pyrite-type RuS2 [Pa-3] / HSE06 hybrid DFT / calculated smallest direct gap 2.206 eV; vs experiment: smallest direct gap 1.85 eV
ordered Hf0.2Zr0.8N [I4/mmm] / HSE06 hybrid DFT / calculated band gap 0.00 eV
Cr-Pt-In compound CrPt2In [P4/mmm] / r2SCAN meta-GGA / formation energy -0.47 eV per atom
Sc-W-Ni compound ScWNi [Imma] / DFT (PBEsol) / magnetic moment 0.04 μB per atom
Co-Pt-Ni compound Co2PtNi [Pmma], at a pressure of 4 GPa / DFT (PBEsol) / lattice constant a 3.608 Å / lattice constant b 3.553 Å / lattice constant c 7.158 Å / density 13.45 g/cm³ / mean distance to the nearest neighbour 2.459 Å / shortest distance from Ni to its first shell of neighbours 2.520 Å
Zn2Sn2BiAsSb2 [P1], +1.2% uniaxial strain parallel to [001] / SevenNet-l3i5 (machine-learned potential) / volume 31.8 Å³ per atom
ordered Hf0.5Zr0.5CoNiZn [P-4m2] / DFT (PBEsol) / formation energy -0.35 eV per atom
tin antimonide (SnSb3) [R-3m] / HSE06 hybrid DFT / formation energy 0.00 eV per atom
La-Ga compound LaGa2 [P6/mmm], -3.6% (11-20) biaxial strain, out-of-plane dimension fixed / r2SCAN meta-GGA / density of states within about 0.2 eV of the Fermi level 0.462 states/eV per atom / mean Fermi velocity 5.107 10⁵ m/s / energy relative to the unstrained cell 38.62 meV/atom / mean in-plane stress, positive in tension -7.664 GPa
Pt-Ni compound Pt2Ni3 [I4/mmm] / r2SCAN meta-GGA / bulk modulus 229 GPa
Mo2CrTiN4 [P-3m1] / DFT (PBEsol) / formation energy -0.90 eV per atom
Sr-Hg-In compound SrHgIn3 [I4mm] / HSE06 hybrid DFT / calculated band gap 0.00 eV
NiAu2 [Cmmm] / LDA (VWN) / density of states within about 0.2 eV of the Fermi level 1.083 states/eV per atom
Hf-Mn-Pd compound Hf3Mn2Pd [P4/mmm] / WC (remark: doubtful: the average over energy may be far from the value at the Fermi level itself, and can even change the other way) / density of states within about 0.2 eV of the Fermi level 0.554 states/eV per atom
ruthenium iridium palladium germanide (Ru4IrPdGe2) [P-4m2] / rev-vdW-DF2 (remark: doubtful: it includes the strain energy of another functional's geometry) / formation energy 0.01 eV per atom
W-Cu-Al compound WCu3Al2 [P63/mmc] / DFT (PBEsol) / volume 13.1 Å³ per atom